Calculated properties

## S5SeSn3 (space group P3m1), lattice parameters set to V3S5Se values
r2SCAN+D3(BJ) results
average nearest-neighbor distance ⟨dNN⟩: 2.509 angstrom
mean bond length between the Sn site and its 6 nearest neighbours: 2.523 angstrom